Computed values

Calculations on Ag₂CaS₂ (space group P3̄m1) with PBEsol+D3(BJ) yield a formation energy per atom of -1.0 eV per atom.

With vdW-DF2, we obtain for ZrMg₆O₈ (space group Fm3̄m) a V/N of 11 Å³ per atom.

With DFT-r2SCAN, we obtain for Ga₅InSb₆ (space group R3) (biaxial ε∥ = +1%, (0001) plane) an E_strained − E_unstrained of 2.284 meV/atom and a ⟨σ∥⟩ (tension positive) of 1.194 GPa.

Calculations on Ti₃Se (space group Cmcm) with HSEsol yield a theoretical VBM–CBM gap of 0.0 eV.

Calculations on InZr₂N (space group R3m) with LAK (remark: doubtful: it includes the strain energy of another functional's geometry) yield a formation energy per atom of -1.1 eV per atom.

Calculations on Mg₃Cd₃S₄Te₂ (space group P3m1) with PET-OMat-S (machine-learned potential) yield a V/N of 28 Å³ per atom.

With MS-B86bl, we obtain for BiCdS₂Br (space group C2/m) a formation energy per atom of -0.5 eV per atom.

Calculations on AlCsS₂ (space group Ama2) with PET-OMAD-S (machine-learned potential) yield a formation energy per atom of -1.3 eV per atom.

With r2SCAN+D3(BJ), we obtain for MgNaRbO₂ (space group C2/c) (biaxial ε∥ = +3%, (001) plane) an E_strained − E_unstrained of 8.973 meV/atom and a ⟨σ∥⟩ (tension positive) of 2.960 GPa.

With r2SCAN+rVV10, we obtain for MgSnSeTe (space group P6₃mc) (remark: doubtful) an electron band mass of 0.43 m0.

With DFT-PBEsol, we obtain for Ag3Cu (space group I4/mmm) a V/N of 15 Å³ per atom.

Calculations on Ag₆AsPS₈ (space group Pm) with DFT-r2SCAN yield a theoretical minimum vertical band gap of 1.033 eV.